{"compound": "MoLa2C2", "space_group": "P42/mnm", "method": "r2SCAN", "volume-normalised absorption cross-section of a small spherical particle in water over 400–700 nm [μm²/μm³]": 15, "volume-normalised absorption cross-section of a small spherical particle in water over 700–1350 nm [μm²/μm³]": 4.9}
{"compound": "TlCs2F6", "space_group": "Fm-3m", "method": "r2SCAN", "reflectivity for light of wavelength 450 nm [%]": 3, "reflectivity for light of wavelength 550 nm [%]": 30, "reflectivity for light of wavelength 633 nm [%]": 13, "reflectivity for light of wavelength 650 nm [%]": 11}
{"compound": "Mn3La2BaO9", "space_group": "P-3c1", "method": "r2SCAN+U", "calculated insulating-spin bandgap [eV]": 3.60}
{"compound": "Ba3AsP", "space_group": "Cmmm", "method": "r2SCAN+rVV10", "electron effective mass m* [m_e]": 0.35}
{"compound": "IrPd4Pt4", "space_group": "I4/mmm", "method": "r2SCAN + SOC", "magnetocrystalline anisotropy energy per unit volume [MJ/m³]": -13.6, "anisotropy energy E_ani [meV per magnetic atom]": -12, "spin magnetization [T]": 0.36}
{"compound": "CaNi5Ga2", "space_group": "Immm", "method": "r2SCAN", "minimum nickel–gallium bond distance d_min [Å]": 2.30, "minimum calcium–gallium bond distance d_min [Å]": 2.98}
{"compound": "HgBr2", "space_group": "Cmc21", "method": "r2SCAN+rVV10 shifted to the HSE06 gap", "refractive index for 589 nm light polarised parallel to the a-axis": 2.01, "index of refraction for b-polarized light (589 nm)": 2.27, "index of refraction for c-polarized light (589 nm)": 2.22, "experiment": "refractive index = 1.879 (at 589 nm, least principal value), refractive index = 1.922 (at 589 nm, middle principal value)"}
{"compound": "Sc6GeAs2Se3", "space_group": "C2/m", "method": "r2SCAN", "principal EFG component V_zz at the Ge site [×10²¹ V/m²]": -0.38, "asymmetry parameter of the electric field gradient at Ge": 0.49, "magnitude of the Ge quadrupole coupling constant [MHz]": 1.81, "highest ν_NQR(Ge) [MHz]": 0.295, "principal EFG component V_zz at the As site [×10²¹ V/m²]": 0.37, "asymmetry parameter of the electric field gradient at As": 0.17}
{"compound": "K2SeO4", "space_group": "Fddd", "method": "HSE06", "calculated direct band gap [eV]": 5.91, "calculated band gap in the presence of spin-orbit coupling [eV]": 5.85}
{"compound": "Ba8Ag3Au2", "space_group": "Cmmm", "method": "r2SCAN", "calculated band gap in the presence of spin-orbit coupling [eV]": 0.00}
{"compound": "IrNiHfSc", "space_group": "F-43m", "method": "r2SCAN", "iridium 5d occupation number per atom": 8.0, "centroid of the occupied Ir 5d PDOS (E_F = 0) [eV]": -3.62}
{"compound": "AcPuO5", "space_group": "Immm", "method": "r2SCAN", "electron DOS effective mass [m_e]": 5.3, "300 K effective density of conduction-band states N_C [cm⁻³]": 3.1e+20, "energy separation to the next conduction band of the same spin [eV]": 0.19, "valence-band hole effective mass [m_e]": 2.0, "effective hole mass for density of states calculations [m_e]": 2.9, "effective valence band density of states (300 K) [cm⁻³]": 1.2e+20}
{"compound": "InU3O10", "space_group": "P-1", "method": "r2SCAN+U", "elastic constant C24 [GPa]": 18.5, "elastic constant C25 [GPa]": -1.9, "elastic constant C26 [GPa]": -41.8, "elastic constant C34 [GPa]": 25.6, "elastic constant C35 [GPa]": 42.2, "elastic constant C36 [GPa]": -34.4}
{"compound": "RbRuH2Cl8", "space_group": "P-1", "method": "r2SCAN+rVV10 shifted to the HSE06 gap", "long-wavelength limit of the optical refractive index n_∞": 2.16, "high-frequency dielectric constant ε_∞": 4.66, "refractive index n (λ = 589 nm)": 3.06, "birefringence Δn at long wavelengths": 0.157, "optical anisotropy Δn (589 nm)": 1.129, "threshold energy for direct absorption of 1 per micrometer [eV]": 1.97}
{"compound": "AlZnCu", "space_group": "Pnma", "method": "r2SCAN", "CIELAB lightness L*": 83, "CIE 1976 a* coordinate": 6, "CIELAB b*": 3, "C*": 7}
{"compound": "FeMo2O8(O2)", "space_group": "P-1", "method": "r2SCAN+rVV10", "G-modulus [GPa]": 19.0, "Young's modulus [GPa]": 47.3, "transverse contraction ratio": 0.24, "ρ [g/cm3]": 3.90, "bulk modulus B [GPa]": 20.9, "universal anisotropy factor A_U": 3.6}
{"compound": "Ga3CuNi6", "space_group": "P21/m", "method": "r2SCAN", "nickel 3d occupation number per atom": 8.9, "centroid of the occupied Ni 3d PDOS (E_F = 0) [eV]": -1.87, "copper 3d occupation number per atom": 9.7, "centroid of the occupied Cu 3d PDOS (E_F = 0) [eV]": -3.05, "gallium 4s occupation number per atom": 1.2, "centroid of the occupied Ga 4s PDOS (E_F = 0) [eV]": -7.68}
{"compound": "AlEu2SbO7", "space_group": "Imma", "method": "r2SCAN", "hull distance [meV atom⁻¹]": 0.0, "cohesion energy [eV/atom]": 5.54, "ρ [g/cm3]": 7.05, "formation energy with SOC [eV/atom]": -2.783}
{"compound": "AuZnRbSe2", "space_group": "Cmme", "method": "r2SCAN+rVV10", "rubidium 4p occupation number per atom": 6.0, "rubidium 4p band centre (filled states only, valence band top at zero) [eV]": -11.57, "zinc 3d occupation number per atom": 10, "zinc 3d band centre (filled states only, valence band top at zero) [eV]": -6.89, "gold 5d occupation number per atom": 9.6, "gold 5d band centre (filled states only, valence band top at zero) [eV]": -3.44}
{"compound": "N2H8Se2", "space_group": "Amm2", "method": "r2SCAN+rVV10 shifted to the HSE06 gap", "calculated offset of the absorption onset above the band gap [eV]": 1.02, "threshold energy for direct absorption of 10 per micrometer [eV]": 3.91, "α_dir(589 nm) [per μm]": 0.00, "η_max of an ideal 0.5 μm thick solar cell (direct transitions only) [%]": 6.0}
{"compound": "Sr2Pd3Ga4Si", "space_group": "P-4m2", "method": "r2SCAN", "palladium 4d occupation number per atom": 9.4, "centroid of the occupied Pd 4d PDOS (E_F = 0) [eV]": -3.39, "gallium 4s occupation number per atom": 1.3, "centroid of the occupied Ga 4s PDOS (E_F = 0) [eV]": -6.41, "gallium 4p occupation number per atom": 2.3, "centroid of the occupied Ga 4p PDOS (E_F = 0) [eV]": -2.92}
{"compound": "Ag2PdSn", "space_group": "F-43m", "method": "r2SCAN", "average volume of silver atoms by Bader partitioning [Å3]": 16.9, "average volume of palladium atoms by Bader partitioning [Å3]": 18.2, "average volume of tin atoms by Bader partitioning [Å3]": 18.7}
{"compound": "ZrY3K3Se8", "space_group": "R-3m", "method": "r2SCAN+rVV10", "in-plane (ab) hole effective mass [m_e]": 0.49, "hole effective mass along [001] [m_e]": 6.7}
{"compound": "Ni2FeSbO6", "space_group": "R3", "method": "r2SCAN+U", "magnitude of the Ni spin magnetic moment with spin-orbit coupling [μ_B]": 1.68, "magnitude of the Fe spin magnetic moment with spin-orbit coupling [μ_B]": 3.97}